crystal; symmetry; system; theory; result
Hf3Te4 (11-20); P63/m, #176; slab: large; r2SCAN meta-GGA; hydrogen adsorption energy calculated with the r²SCAN functional -1.32 eV
Ni3Te2 (100); P21/m, #11; -; r2SCAN meta-GGA; "hydrogen adsorption energy calculated with the r²SCAN functional 0.124 eV; adsorption energy of CO calculated with the r²SCAN functional -1.33 eV; atomic hydrogen adsorption energy minus CO adsorption energy from the r²SCAN meta-GGA 1.45 eV"
LaSnBi; Cmcm, #63; -; r2SCAN meta-GGA; hydrogen adsorption energy calculated with the r²SCAN functional -0.38 eV
Th2Pt2Au (201); P4/mbm, #127; slab: large; r2SCAN meta-GGA; "hydrogen adsorption energy calculated with the r²SCAN functional -0.49 eV; adsorption energy of CO calculated with the r²SCAN functional -1.28 eV; atomic hydrogen adsorption energy minus CO adsorption energy from the r²SCAN meta-GGA 0.79 eV"